Formula	Space group	Case	Functional	Remark	Result
B2 PdAl	Pm-3m	+1% biaxial strain in the (110) plane, other dimensions held	MEAM (force field)	without LO-TO splitting	ω$_{max}$(Γ) 252 cm⁻¹
Ga$_2$Ni$_2$SrZr	#44	at 0.5 GPa	optB88-vdW	-	calculated energy band gap 0.0 eV
CWZr	#156	-	DFT-r2SCAN	doubtful: it includes the strain energy of another functional's geometry	formation energy from the elements -0.4 eV atom⁻¹
CoNi$_3$Si$_8$	#12	-2% biaxial strain in the (100) plane	DFT-PBEsol	-	volume per atom 12 A^3/atom
ordered In$_{0.5}$Al$_{0.5}$N	#115	-	DFT-PBEsol	-	orientationally averaged effective hole mass (harmonic average) 0.333 m_0; Voigt–Reuss–Hill shear modulus 78.79 GPa; Young's modulus (Voigt–Reuss–Hill average) 204.2 GPa; elastic stiffness constant C$_{11}$ 303.8 GPa; elastic stiffness constant C$_{12}$ 61.06 GPa
Bi$_2$O$_6$PbZr	#25	-	TPSS	-	electron effective mass 0.55 m_0
O$_4$TiV	#44	-	WC	-	magnetic moment 0.2 μ_B/atom
S$_3$W	#191	-	rev-vdW-DF2	doubtful: it includes the strain energy of another functional's geometry	structural energy difference relative to the P4/nmm form 22.07 meV atom⁻¹
LaLu$_2$O$_6$Y	#6	-	DFT-HSE06	-	calculated minimum vertical band gap 5.055 eV
SiGe5N8	I-4	+1.5% biaxial strain in the (001) plane	DFT-PBEsol	-	cell length a 6.899 Å; unit cell dimension c 6.627 Å; ρ$_{calc}$ 5.299 g cm⁻³; mean nearest-neighbour distance 1.820 Å; shortest Ge–neighbor distance in the first coordination shell 1.847 Å; longest Ge–X distance (X = first-shell neighbor) 1.883 Å
BiSb$_5$Te$_6$	#156	-	PET-OMAD-S+D3(BJ) (machine-learned potential)	-	incompressibility 49 GPa
HgMn$_{11}$O$_{16}$	#5	-	PBE+U	-	formation energy from the elements -1.9 eV atom⁻¹